compound, case, functional, remark, net Rh growth per cycle (400 °C) [atoms/nm²]
"AB-type thermal ALD of Rh on the Rh(211) surface (A = Rh(hfac)(CO)2, B = HCOOH)", "doses: 10 Pa for 2 s then 100 Pa for 10 s, with 5 s purges, hfac: hexafluoroacetylacetonate", a mean-field microkinetic model on r2SCAN+rVV10//rev-vdW-DF2 (worse than guessing on published processes), "this model missed its lab check; every site acts as a step edge in the model; the precursor already loosens a ligand as it lands; the model has no sink for the precursor's carbon, so any that stays limits growth; the slab's lower magnetic state isn't used; self-limited growth", 3.3